DFT results

We ran PBEsol on r²SCAN+rVV10 geometries on a perovskite cell of 8 SrTiO3 units with co-substitution of 4 Sr by Nd and 4 Ti by Al (stress-free SQS, single configuration, sp. gr. Cc, pseudocubic c ≥ b ≥ a) (remark: not checked against measurements) and found that its mean Born effective charge of Sr along a is 2.63 e, its mean Born effective charge of Sr along b is 2.66 e, its mean Born effective charge of Sr along c is 2.66 e, its mean Born effective charge of Nd along a is 3.97 e, its mean Born effective charge of Nd along b is 4.20 e and its mean Born effective charge of Nd along c is 4.20 e.